V2NbO7 (Pa-3) / r²SCAN+U / net magnetization 0.10 Bohr magnetons per atom
Au3ZrMg2 (P4/mmm) / r²SCAN / net magnetization 0.00 Bohr magnetons per atom